Simulation summary

When WS$_{2}$ (tungsten sulfide) (#194) (2H, tensile loading ∥ [0001], uniaxial stress state) is calculated with r2SCAN+rVV10, the shortest W–S bond length at peak stress among bonds present in the unstrained crystal is 2.41 Å and the d$_{max}$(W–S) at peak stress over pairs that are neighbors at zero strain is 2.41 Å.